Within r²SCAN, Si-site Al at the (131) twin boundary in the C54 phase of TiSi2 (substituting on the most open Si site, one solute atom per 0.73 nm², with a the shortest axis and c the longest) (remark: not checked against measurements) is found to have an energy of the segregated solute minus that of the solute on a substitutional site in bulk TiSi2 of -0.21 eV.